First-principles data

Calculations on Zr₄CP₃ in No. 221 with DFT (LDA) (remark: doubtful: it includes the strain energy of another functional's geometry) yield an energy of mixing ΔE_mix (reference states: ZrC and ZrP, both in space group Fm-3m) of 173.8 meV/atom.